Task: estimate the r2SCAN result for a dilute Ga solute in C49 HfSi2 (space group Cmcm).
Answer: heat of solution of gallium on the silicon sublattice -0.18 eV, E_sol(Ga_Si) at the solubility limit -0.18 eV and Ga_Si defect relaxation volume ΔV_rel 1.7 Å^3